## polar orthorhombic (Pca21) Hf0.5Zr0.5O2 with La on 3.12% of the cation sites and Ta on 3.12% of the cation sites, stress-free, one quasi-random Hf15Zr15LaTaO64 cell
r2SCAN+rVV10 results
volume per cation: 33.81 Å^3
mean polar shift of the anions from ideal fluorite positions: 0.284 Å

## O adatom on Ir(111) precovered with 13.6 F atoms per nm², 1.03 nm² surface supercell
RPBE//rev-vdW-DF2 results
remark: the same calculation in rev-vdW-DF2 missed its lab check on clean surfaces
energy of formation from H2O(g) and H2(g): 1.92 eV
change in E_ads with respect to the pristine surface (positive = less strongly bound): 1.07 eV

## TiN(111) slab capped by a complete O plane in place of the next N plane, with one O–H bond per three capping O atoms, surface O atom (bonded to 3 Ti, and to Al of the adsorbate; level with the adsorbate-free surface's top heavy atom) beside intact adsorbed AlEt3, areal coverage of 1.08 per square nanometer
RPBE ΔSCF on r2SCAN+rVV10 geometries results
remark: its lab check passed, but had no case like this; an idealized termination
O 1s core-electron binding energy (CEBE) from E_F on a scale anchored to one measured line: 530.73 eV

## wurtzite Al0.75Sc0.25N with Y on 12.5% of the cation sites, stress-free, one quasi-random Al30Sc12Y6N48 cell
r2SCAN+rVV10 results
mean Born effective charge of N, ⊥ c: -2.80 e
mean Z*_33 of N (3 ∥ c): -2.98 e

## AbC/AcB structure of antiparallel (AP) bilayer SnSe2, under -2% biaxial strain, stacking listed bottom to top, anions in uppercase
r2SCAN+rVV10 results
remark: not checked against measurements
calculated E_g: 0.86 eV

## hydrogenated amorphous silicon carbide (SiC:H) with 42% H (modelled as Si40C44H60), reaction Si-Si + HCl → Si-Cl + H-Si of one molecule with one Si-Si bond, at one 2.28 Å bond picked for a low transition state, with the attacked Si bonded to 2 C and 2 Si, and the leaving Si to 3 C and 1 Si at angles of 103°, 112° and 117° to the bond, with the molecule beside it, before it reacts
r2SCAN+rVV10 results
remark: the glass is a bond-switching model
distance between the attacked and leaving Si atoms: 2.28 Å
Si–Cl_mol distance at the attacked Si: 4.92 Å
separation between the incoming molecule's Cl and the transferred H: 1.31 Å
internuclear distance r from the migrating H to the leaving-group Si: 5.00 Å

## gas-phase dissociation ZnCl2(py)⁻ → ZnCl2⁻ + pyridine, py: pyridine
ωB97M-V//ωB97X-D3(BJ) results
remark: not checked against measurements
ΔE of dissociation at 0 K: 1.05 eV

## NbSi2 (No. 180), off-center P_Nb
PBEsol results
remark: not checked against measurements
formation energy relative to the most stable P site in the extreme Nb-rich limit, where a native defect has zero formation energy: 6.62 eV
formation energy relative to the most stable P site in the extreme Si-rich limit, where a native defect has zero formation energy: 0.07 eV
defect formation energy relative to the lowest-energy P site, with chemical potentials halfway between their extremes: 3.35 eV

## gas-phase dissociation AlMe(AsH3) → Al(AsH3) + CH3
ωB97M-V//ωB97X-D3(BJ) results
remark: not checked against measurements
bond strength (BDE, 0 K): 3.03 eV

## reaction cyclo[C(CH3)(O)CHCHCHCHCH]* → PhMe* + O* on Mo(110)
optB88-vdW//rev-vdW-DF2 results
remark: not checked against measurements
reaction energy relative to isolated adsorbed species, without coadsorbate interactions: -1.82 eV

## monoclinic Hf0.5Zr0.5O2 of space group P21/c doped with Y at a 3.12% cation-site fraction and H at a 1.56% anion-site fraction, fully relaxed, single Zr16Hf15YO63H SQS
r2SCAN+rVV10 results
mean static relative permittivity at constant strain: 18.3
lowest principal low-frequency permittivity at constant strain, electronic plus ionic: 15.1
ε_2^S (static, ε_1^S ≤ ε_2^S ≤ ε_3^S, principal values): 19.1
highest principal component of the static clamped-strain permittivity: 20.6

## amorphous indium gallium zinc oxide with an atomic ratio of In:Ga:Zn = 1:4:1, O atom (bonded to 2 In and 2 Ga; to 1 In and 2 Ga without the defect; 2.21 Å from the defect) at an O vacancy (charge 0; the missing O was bonded to 1 In and 2 Ga; nearest metals Ga at 1.3 Å, Ga at 1.6 Å, In at 2.2 Å, In at 3.4 Å and Ga at 3.4 Å)
r2SCAN results
remark: such values missed their lab check; a learned potential made the glass
oxygen-17 quadrupolar coupling C_Q: -3.72 MHz
electric field gradient asymmetry parameter: 0.73